{"formula": "CaIrAuGa₂", "sg": "P4/nmm", "xc": "DFT-r2SCAN", "minimum iridium–gallium bond distance d_min [Å]": 2.41, "minimum gold–gallium bond distance d_min [Å]": 2.60, "minimum calcium–gallium bond distance d_min [Å]": 3.28}
{"formula": "Na3ReBr2Cl6", "sg": "C2/m", "xc": "r²SCAN+rVV10", "minimum rhenium–chlorine bond distance d_min [Å]": 2.32, "minimum sodium–bromine bond distance d_min [Å]": 2.74}
{"formula": "K₂Mg₂Se₂S", "sg": "C2/m", "xc": "r²SCAN+rVV10", "minimum magnesium–sulfur bond distance d_min [Å]": 2.35, "minimum magnesium–selenium bond distance d_min [Å]": 2.60, "minimum potassium–sulfur bond distance d_min [Å]": 3.11}
{"formula": "K₂Sb₂Se₅", "sg": "P1̄", "xc": "r²SCAN+rVV10", "first-neighbor distance r(Se–Se) [Å]": 2.43, "minimum antimony–selenium bond distance d_min [Å]": 2.59, "minimum potassium–selenium bond distance d_min [Å]": 3.33}